Calculations on monoclinic WMoNi2 in Pm with EAM (force field) yield a compression modulus of 156 GPa. Calculations on Zn3SnS2Se2 in Cmmm with DFT (PBEsol) yield a compression modulus of 79 GPa. With PET-MAD-S 1.6 (machine-learned potential), we obtain for monoclinic PbSnZn2Te4 in C2/m a compression modulus of 46 GPa. With PET-OMat-S (machine-learned potential), we obtain for tetragonal ScPd2Au in P4/mmm a compression modulus of 138 GPa. With HSE06 hybrid DFT, we obtain for trigonal RbZnInBr6 in P312 a compression modulus of 15 GPa. With DFT (PBEsol), we obtain for monoclinic La2HfZrO7 in Cm a compression modulus of 103 GPa. Calculations on triclinic Na2YAuI5Br in P1 with PET-OMat-S (machine-learned potential) yield a compression modulus of 11 GPa. Calculations on orthorhombic LiZr3 in Cmcm with PET-MAD-S 1.6 (machine-learned potential) yield a compression modulus of 60 GPa.